DFT results

compound; case; method; remark; segregation energy from a substitutional site in bulk Rh (negative if bound) [eV]
Cu segregated at the Σ9 (221)[1-10] symmetric tilt grain boundary in fcc Rh; on a Rh site at a distance of 1.7 Å from the grain boundary plane, 1 solute atom per 0.87 nm² of boundary; r2SCAN; this method missed its lab check; -0.12